{"formula": "CuSn4", "sg": "Ccce, #68", "case": "+1% uniaxial strain along [010]", "xc": "DFT-PBEsol", "DOS within ~0.2 eV of E_F [states/eV per atom]": 0.432, "ΔE vs. the undeformed cell [meV/atom]": 0.557, "uniaxial stress σ (positive in tension) [GPa]": 0.999}
{"formula": "Ti2WNbRu4", "sg": "P4/mmm", "xc": "optPBE-vdW", "DOS within ~0.2 eV of E_F [states/eV per atom]": 1.418}
{"formula": "Sr2Ag3In", "sg": "Cm", "case": "at 2 GPa", "xc": "hybrid DFT (HSE06)", "DOS within ~0.2 eV of E_F [states/eV per atom]": 0.480}
{"formula": "Nb5In", "sg": "P4/mmm, #123", "case": "+2.4% biaxial strain in the (001) plane", "xc": "r2SCAN+D3(BJ)-ATM", "DOS within ~0.2 eV of E_F [states/eV per atom]": 0.721, "ΔE vs. the undeformed cell [meV/atom]": 17.24, "average in-plane stress (tensile positive) [GPa]": 6.150}
{"formula": "TiGe", "sg": "Cmcm, #63", "xc": "optB88-vdW", "DOS within ~0.2 eV of E_F [states/eV per atom]": 0.571, "average Fermi velocity [10⁵ m/s]": 2.716}
{"formula": "LaZnN", "sg": "P4_2/mmc, #131", "case": "on the lattice of LaNiN", "xc": "DFT-PBEsol", "DOS within ~0.2 eV of E_F [states/eV per atom]": 0.725, "direction-averaged Drude plasma frequency [eV]": 4.694, "basal-plane Drude plasma energy ħω_p [eV]": 5.136, "unscreened plasma frequency along c [eV]": 3.653, "product of resistivity and electron mean free path, averaged over directions [10⁻¹⁶ Ω m²]": 10.93, "ρλ figure of merit for basal-plane transport [10⁻¹⁶ Ω m²]": 9.332}
{"formula": "Ta3W2Mo", "sg": "Cmm2, #35", "xc": "DFT (LDA)", "DOS within ~0.2 eV of E_F [states/eV per atom]": 0.659}
{"formula": "Hf2CrN", "sg": "Immm, #71", "case": "on the lattice of Hf2TiN", "xc": "DFT (LDA)", "DOS within ~0.2 eV of E_F [states/eV per atom]": 0.894, "average Fermi velocity [10⁵ m/s]": 2.142, "spin polarization P close to the Fermi level [%]": 27.06, "maximum site-projected spin moment [μB]": 1.340}
{"formula": "Au2SbTe", "sg": "P-6m2, #187", "case": "on the lattice of Cu2SbTe", "xc": "LDA (VWN)", "DOS within ~0.2 eV of E_F [states/eV per atom]": 0.338}
{"formula": "Y2Ir3Cu", "sg": "R-3m, #166", "xc": "DFT (r2SCAN)", "DOS within ~0.2 eV of E_F [states/eV per atom]": 0.705, "direction-averaged Drude plasma frequency [eV]": 4.039, "basal-plane Drude plasma energy ħω_p [eV]": 4.054, "unscreened plasma frequency along c [eV]": 4.009, "product of resistivity and electron mean free path, averaged over directions [10⁻¹⁶ Ω m²]": 12.06, "ρλ figure of merit for basal-plane transport [10⁻¹⁶ Ω m²]": 11.85}
{"formula": "Zr2RuSi2", "sg": "Immm, #71", "xc": "mBEEF", "DOS within ~0.2 eV of E_F [states/eV per atom]": 0.537}
{"formula": "InAl3N2As2", "sg": "Cm, #8", "case": "on the lattice of GaAl3N2As2", "xc": "rVV10", "DOS within ~0.2 eV of E_F [states/eV per atom]": 0.075}
{"formula": "VCu2", "sg": "Cmcm, #63", "xc": "BLYP", "DOS within ~0.2 eV of E_F [states/eV per atom]": 0.798}
{"formula": "V5Pd", "sg": "Cmmm, #65", "xc": "DFT (LDA)", "DOS within ~0.2 eV of E_F [states/eV per atom]": 0.927}
{"formula": "Pt3Al", "sg": "Fm-3m, #225", "xc": "AM05", "DOS within ~0.2 eV of E_F [states/eV per atom]": 0.582, "average Fermi velocity [10⁵ m/s]": 4.228}
{"formula": "MgHg3S2Se2", "sg": "R-3m, #166", "case": "on the lattice of MgPb3S2Se2", "xc": "DFT-PBEsol", "DOS within ~0.2 eV of E_F [states/eV per atom]": 0.492}
{"formula": "AgCu2AlO4", "sg": "I-42m, #121", "xc": "PBEsol+SOC", "DOS within ~0.2 eV of E_F [states/eV per atom]": 0.380, "maximum site-projected spin moment [μB]": 0.577, "maximum absolute site-resolved orbital moment m_orb [μB]": 0.115}
{"formula": "Ti3Pt2Ga", "sg": "P4/mmm, #123", "xc": "hybrid DFT (HSE06)", "DOS within ~0.2 eV of E_F [states/eV per atom]": 0.733}
{"formula": "Ru7Pd", "sg": "Im-3m", "case": "on the lattice of Fe7Pd", "xc": "LAK", "DOS within ~0.2 eV of E_F [states/eV per atom]": 1.674}
{"formula": "Ba2CoO3", "sg": "Immm", "xc": "BEEF-vdW", "DOS within ~0.2 eV of E_F [states/eV per atom]": 0.405, "spin polarization P close to the Fermi level [%]": -74.62}
{"formula": "Ta2CdCl6", "sg": "C2/m, #12", "case": "on the lattice of V2CdCl6", "xc": "HSE06+D3(BJ)", "DOS within ~0.2 eV of E_F [states/eV per atom]": 0.204}
{"formula": "Ti2TaSn", "sg": "P4/mmm, #123", "xc": "DFT (LDA)", "DOS within ~0.2 eV of E_F [states/eV per atom]": 0.735, "average Fermi velocity [10⁵ m/s]": 3.462}
{"formula": "MgZr2Rh3", "sg": "P4/mmm, #123", "case": "on the lattice of MgTi2Rh3", "xc": "rSCAN", "DOS within ~0.2 eV of E_F [states/eV per atom]": 0.599}
{"formula": "NiPd5", "sg": "Cmmm, #65", "xc": "v2-sregTM", "DOS within ~0.2 eV of E_F [states/eV per atom]": 1.425, "spin polarization P close to the Fermi level [%]": -51.20, "maximum site-projected spin moment [μB]": 1.026}
{"formula": "Mg4PdAl", "sg": "I422, #97", "xc": "rMS-RPBEl", "DOS within ~0.2 eV of E_F [states/eV per atom]": 0.324}
{"formula": "Pd2Te", "sg": "P63/mmc", "xc": "hybrid DFT (HSE06)", "DOS within ~0.2 eV of E_F [states/eV per atom]": 0.554}
{"formula": "C11b Ti2Pd", "xc": "DFT-PBEsol", "DOS within ~0.2 eV of E_F [states/eV per atom]": 0.619, "average Fermi velocity [10⁵ m/s]": 4.247, "direction-averaged Drude plasma frequency [eV]": 4.526, "basal-plane Drude plasma energy ħω_p [eV]": 4.759, "unscreened plasma frequency along c [eV]": 4.019, "product of resistivity and electron mean free path, averaged over directions [10⁻¹⁶ Ω m²]": 11.16}
{"formula": "Y2AgSi", "sg": "Fm-3m, #225", "case": "on the lattice of La2AgSi", "xc": "DFT (LDA)", "DOS within ~0.2 eV of E_F [states/eV per atom]": 0.906, "average Fermi velocity [10⁵ m/s]": 2.737}
{"formula": "Ti2C", "sg": "P-31m, #162", "case": "on the lattice of W2C", "xc": "rSCAN", "DOS within ~0.2 eV of E_F [states/eV per atom]": 1.030}
{"formula": "Al3InSe4", "sg": "Pm-3m", "case": "-0.8% uniaxial strain along [110]", "xc": "DFT (r2SCAN)", "remark": "doubtful", "DOS within ~0.2 eV of E_F [states/eV per atom]": 0.463}
{"formula": "TaZrCGe", "sg": "P-6m2, #187", "case": "on the lattice of HfZrCGe", "xc": "r2SCAN+SOC", "DOS within ~0.2 eV of E_F [states/eV per atom]": 0.543}
{"formula": "Au2ZrAl", "sg": "P4/mmm, #123", "xc": "r2SCAN+D3(BJ)", "remark": "doubtful", "DOS within ~0.2 eV of E_F [states/eV per atom]": 0.596, "average Fermi velocity [10⁵ m/s]": 6.036}